With HSE06, we obtain for the C(O) defect in HfZrO4 (space group #7) (polar orthorhombic phase, Hf and Zr in alternate (001) planes, charge -1, spin 1/2, on the O site with 2 Hf and 2 Zr at a mean 2.19 Å, about C1 symmetry, nucleus: Zr with 6 O at 2.04 to 2.32 Å and 1 C at 2.19 Å, 2.19 Å from the atom with the most spin) (remark: this charge is never the stable one) a quadrupole coupling eQVzz/h of ⁹¹Zr of -19.7 MHz, a field-gradient asymmetry η of 0.69, a net spin on the atom (in its Voronoi cell) of 0.069 electrons, a net s spin on the atom (in its PAW sphere) of 0.010 electrons, a net p spin on the atom (in its PAW sphere) of 0.004 electrons and a net d spin on the atom (in its PAW sphere) of 0.047 electrons.
With DD-PBE0 on HSE06 geometries, we obtain for the F(O)–Va(O) complex in monoclinic ZrO2 (charge 0, spin 1/2, on the O site with 4 Zr at a mean 2.21 Å and the O site with 3 Zr at a mean 2.09 Å, about C1 symmetry, nucleus: Zr with 5 O at 2.11 to 2.23 Å and 1 F at 2.23 Å, with the most spin) (remark: not checked against measurements) a quadrupole coupling eQVzz/h of ⁹¹Zr of -42.0 MHz.